[r²SCAN+rVV10] α-cristobalite SiO2(101) surface with 4.9 single silanol groups per nm², band of the O-H stretch of OH bonded to Mo (one mode per cell) at the reacting site after the step O-MoCl3(OH)* + H2O → O-MoCl2(OH)2* + HCl (earlier: MoCl5 binds at O-H and loses Cl as HCl, then H2O replaces the grafted group's Cl with OH, releasing HCl), 1.6 nm² cell (remark: not checked against measurements; the product may have lower forms): infrared intensity (per cell, field normal to the surface) = 1.0 km/mol
[DFT-PBEsol] H/Si(110) (H-capped everywhere but the reacting site), band of the antisymmetric Ga-C stretch of CH3 bonded to Ga (one mode per cell) at the reacting site after the step Ga(CH3)3(g) → Ga(CH3)2* + CH3* (at two bonded surface atoms (bare Si and bare Si)), 1.3 nm² cell (remark: not checked against measurements; the product may have lower forms; rough, from few k-points): infrared intensity (per cell, summed over both in-plane directions) = 53 km/mol
[DFT-PBEsol] bare Ru(0001) surface, band of the rock of CH3 bonded to N (the 2nd highest in wavenumber of 3 such; one mode per cell) at the reacting site after the step SiMe3* → SiMe2* + Me* (earlier: SiMe3(NMe2) dissociates at its bond to NMe2), 1.0 nm² cell (remark: not checked against measurements; the product may have lower forms): infrared intensity (per cell, field normal to the surface) = 0.0 km/mol
[DFT-PBEsol] hydroxylated (-111) face of monoclinic-phase HfO2 with singly coordinated OH at 2.3 nm⁻² and bridging OH at 2.3 nm⁻², band of the O-H stretch of OH bonded to Hf (one mode per cell) at the reacting site before the step OH* + MeSO3H → O3SMe* + H2O, 1.3 nm² cell (remark: not checked against measurements): infrared intensity (per cell, field normal to the surface) = 10 km/mol
[DFT-PBEsol] β-Si3N4(0001) with 6.0 NH2 and 6.0 NH per nm², band of the twist of NH2 bonded to Hf and Si (mixed with the rock of NH2 bonded to Hf and Si; the lower in wavenumber of 2 such; one mode per cell) at the reacting site after the step N-H* + N-Hf(NH2)3* → (N)2Hf(NH2)2* + NH3 (earlier: HfCl4 binds at N-H and loses Cl as HCl, then NH3 replaces the grafted group's Cl with NH2, releasing HCl (three times)), 1.5 nm² cell (remark: not checked against measurements; the product may have lower forms; rough, from few k-points): infrared intensity (per cell, summed over both in-plane directions) = 69 km/mol
[DFT-PBEsol] a-InGaZnO4 surface at a coverage of 6.9 OH/nm², band of the O-H stretch of OH bonded to two Zn (one mode per cell) at the reacting site after the step O-H* + O-AlMe2* → (O)2AlMe* + CH4 (earlier: AlMe3 monomer binds at O-H and loses Me as CH4), 1.2 nm² cell (remark: not checked against measurements; one small patch, and a learned potential made the glass; another conformer than in r2SCAN+rVV10; the product may have lower forms; rough, from few k-points): infrared intensity (per cell, summed over both in-plane directions) = 97 km/mol